First-principles data

Q: What does PBE give for SrMg2P2 (P-3m1)?
A: The E_form is -1.0 eV per atom.